Simulation summary

With GGA-PBEsol, we obtain for Pd_3 cluster on the clean Ti-terminated TiN(111) surface (most stable cluster geometry obtained, surface reaction not included) (remark: the same calculation in r2SCAN+rVV10 missed its lab check; includes a change of the slab's own moment; the slab's magnetism may be an artefact) an energy per atom relative to the bulk metal of -0.74 eV and a binding energy per atom against free atoms (positive if bound) of 5.18 eV.
With r2SCAN+rVV10, we obtain for Ru4 adsorbed on NH₂-terminated α-cristobalite SiO₂(101) with 4.9 groups per nm² (most stable cluster geometry obtained, surface reaction not included) (remark: this method missed its lab check; may include a change of the surface itself; the surface is metastable, as it has a lower form; the flat form isn't level) an energy per atom relative to the bulk metal of 3.45 eV, a binding energy per atom against free atoms (positive if bound) of 3.23 eV and an energy to split into adsorbed clusters of 2 and 2 atoms of 2.49 eV.
With r2SCAN+rVV10, we obtain for a 5-atom Au cluster on CH₃-terminated Si(111), with one CH₃ per top-layer Si atom (most stable cluster geometry obtained, surface reaction not included) (remark: this method missed its lab check; a larger cell may hold a lower, longer shape) an energy per atom relative to the bulk metal of 1.74 eV, a binding energy per atom against free atoms (positive if bound) of 2.08 eV and an energy to split into adsorbed clusters of 3 and 2 atoms of 2.11 eV.
With rev-vdW-DF2, we obtain for an adsorbed tantalum cluster of 4 atoms on clean AlN(101̄0) (most stable cluster geometry obtained, surface reaction not included) (remark: the same calculation in r2SCAN+rVV10 missed its lab check; the flat form isn't level) an energy per atom relative to the bulk metal of 2.06 eV and a binding energy per atom against free atoms (positive if bound) of 6.19 eV.
With r2SCAN+rVV10, we obtain for Cu_5 cluster on the clean α-MoO₃(010) surface (most stable cluster geometry obtained, surface reaction not included) (remark: this method missed its lab check; an atom lies within the surface) an energy per atom relative to the bulk metal of 1.10 eV, a binding energy per atom against free atoms (positive if bound) of 3.04 eV and an energy to split into adsorbed clusters of 3 and 2 atoms of -0.31 eV.
With RPBE, we obtain for an adsorbed ruthenium cluster of 4 atoms on clean IrO₂(110) (most stable cluster geometry obtained, surface reaction not included) (remark: the same calculation in r2SCAN+rVV10 missed its lab check; the thin slab distorts) an energy per atom relative to the bulk metal of 1.35 eV, a binding energy per atom against free atoms (positive if bound) of 4.63 eV and an energy to split into adsorbed clusters of 2 and 2 atoms of 1.29 eV.
With r2SCAN+rVV10, we obtain for a 4-atom Ag cluster on the bare, p(2×2)-reconstructed Ge(100) surface with buckled dimers (most stable cluster geometry obtained, surface reaction not included) (remark: this method missed its lab check) an energy per atom relative to the bulk metal of 0.48 eV, a binding energy per atom against free atoms (positive if bound) of 2.69 eV and an energy to split into adsorbed clusters of 2 and 2 atoms of 0.58 eV.
With GGA-PBEsol, we obtain for a 3-atom W cluster on chlorinated monoclinic HfO2(-111), with 2.3 terminal Cl and 6.9 bridging Cl per nm² (best structure found, including reacted configurations) (remark: the same calculation in r2SCAN+rVV10 missed its lab check; it reacts with the surface, and a lower structure may well be missing) an energy per atom relative to the bulk metal of 3.30 eV and a binding energy per atom against free atoms (positive if bound) of 5.85 eV.